Formula  Method  Remark  Result
a-B$_{0.58}$Si$_{0.42}$O$_{1.537}$N$_{0.116}$  r2SCAN with HSE06's shift  a learned potential made the glass  computed Tauc gap 6.333 eV; refractive index at a wavelength of 633 nm 1.504
a-Ge$_{47}$Sb$_{9}$Se$_{29}$Te$_{15}$  r2SCAN with HSE06's shift  a learned potential made the glass; this method failed a lab check: Tauc gap, between like materials  computed Tauc gap 0.567 eV
a-Al$_{0.7}$Ba$_{0.24}$B$_{0.06}$O$_{0.565}$N$_{0.543}$  r2SCAN with HSE06's shift  a learned potential made the glass  computed Tauc gap 3.651 eV; refractive index at a wavelength of 633 nm 1.918
a-Al$_{0.65}$Si$_{0.35}$O$_{0.891}$N$_{0.523}$  r2SCAN with HSE06's shift  a learned potential made the glass  computed Tauc gap 5.010 eV; refractive index at a wavelength of 633 nm 1.802
amorphous 59SiO$_{2}$-15.6B$_{2}$O$_{3}$-25.4GeO$_{2}$ (mol%)  r2SCAN with HSE06's shift  a learned potential made the glass  computed Tauc gap 6.351 eV; refractive index at a wavelength of 633 nm 1.504
amorphous Ge39Sb31Te30  r2SCAN with HSE06's shift  a learned potential made the glass; this method failed a lab check: Tauc gap, between like materials  computed Tauc gap 0.251 eV
amorphous Si57P16Ti15La12 oxide  r2SCAN with HSE06's shift  a learned potential made the glass  computed Tauc gap 4.682 eV; refractive index at a wavelength of 633 nm 1.649
a-Si$_{0.95}$Y$_{0.05}$O$_{0.122}$N$_{1.235}$  r2SCAN with HSE06's shift  a learned potential made the glass  computed Tauc gap 4.256 eV; refractive index at a wavelength of 633 nm 2.026
a-Sb$_{53}$Te$_{26}$Se$_{21}$  r2SCAN with HSE06's shift  a learned potential made the glass; this method failed a lab check: Tauc gap, between like materials  computed Tauc gap 0.563 eV
a-Ge$_{38}$Se$_{57}$S$_{5}$  r2SCAN with HSE06's shift  a learned potential made the glass; this method failed a lab check: Tauc gap, between like materials  computed Tauc gap 1.408 eV
amorphous 67ZrO$_{2}$-33HfO$_{2}$ (mol%)  r2SCAN with HSE06's shift  a learned potential made the glass  computed Tauc gap 5.192 eV; refractive index at a wavelength of 633 nm 2.173
a-Si$_{0.65}$Sr$_{0.35}$O$_{0.895}$N$_{0.503}$  r2SCAN with HSE06's shift  a learned potential made the glass  computed Tauc gap 5.048 eV; refractive index at a wavelength of 633 nm 1.761
a-Ge$_{26}$Te$_{56}$Se$_{18}$  r2SCAN with HSE06's shift  a learned potential made the glass; this method failed a lab check: Tauc gap, between like materials  computed Tauc gap 0.727 eV
amorphous 38.1Ta$_{2}$O$_{5}$-28.4SiO$_{2}$-11.2Al$_{2}$O$_{3}$-22.4TiO$_{2}$ (mol%)  r2SCAN with HSE06's shift  a learned potential made the glass  computed Tauc gap 4.535 eV; refractive index at a wavelength of 633 nm 1.931
amorphous Hf79Si21 oxynitride with 14% N  r2SCAN with HSE06's shift  a learned potential made the glass  computed Tauc gap 4.499 eV; refractive index at a wavelength of 633 nm 2.086
a-As$_{27}$Sb$_{23}$Se$_{50}$  r2SCAN with HSE06's shift  a learned potential made the glass; this method failed a lab check: Tauc gap, between like materials  computed Tauc gap 1.200 eV
a-Ge$_{44}$Se$_{32}$Te$_{24}$  r2SCAN with HSE06's shift  a learned potential made the glass; this method failed a lab check: Tauc gap, between like materials  computed Tauc gap 0.733 eV
amorphous Ta58Ti24Si18 oxide  r2SCAN with HSE06's shift  a learned potential made the glass  computed Tauc gap 4.388 eV; refractive index at a wavelength of 633 nm 2.072
amorphous 75GeO$_{2}$-19Ta$_{2}$O$_{5}$-6TiO$_{2}$ (mol%)  r2SCAN with HSE06's shift  a learned potential made the glass  computed Tauc gap 5.014 eV; refractive index at a wavelength of 633 nm 1.825
amorphous 83TiO$_{2}$-17PbO (mol%)  r2SCAN with HSE06's shift  a learned potential made the glass  computed Tauc gap 3.823 eV; refractive index at a wavelength of 633 nm 2.410
a-Sb$_{34}$Ge$_{17}$Se$_{49}$  r2SCAN with HSE06's shift  a learned potential made the glass; this method failed a lab check: Tauc gap, between like materials  computed Tauc gap 0.850 eV
amorphous 59.5SnO$_{2}$-10.7In$_{2}$O$_{3}$-21.4SiO$_{2}$-8.3Ga$_{2}$O$_{3}$ (mol%)  r2SCAN with HSE06's shift  a learned potential made the glass  computed Tauc gap 2.765 eV; refractive index at a wavelength of 633 nm 1.950
a-Si$_{0.51}$Al$_{0.49}$O$_{1.457}$N$_{0.199}$  r2SCAN with HSE06's shift  a learned potential made the glass  computed Tauc gap 5.883 eV; refractive index at a wavelength of 633 nm 1.638
amorphous B37Al29Si25Ti9 oxide  r2SCAN with HSE06's shift  a learned potential made the glass  computed Tauc gap 4.157 eV; refractive index at a wavelength of 633 nm 1.573